DFT results

Ga₃Al₅Sb₃As₅ (Cm) by DFT-r2SCAN → avg. distance from Sb to its 4 NNs 2.619 angstrom, avg. distance from As to its 4 NNs 2.493 angstrom
SnSiC₂ (P3m1), Ga_Si (site 1 of 2), 1 of 8 replaced by PET-OMat-S (machine-learned potential) → substitution energy 1.31 eV
LaYScAlO₆ (R3), Ba_La, 1 of 4 replaced by DFT-r2SCAN → cell spin magnetic moment 1 μ_B, maximum spin magnetic moment on a single atom 0.102 μ_B
Mn₂CoNi (P4/mmm) by MACE-MPA-0 (machine-learned potential) → lowest zone-centre optic mode frequency (negative when imaginary) 177.3 cm⁻¹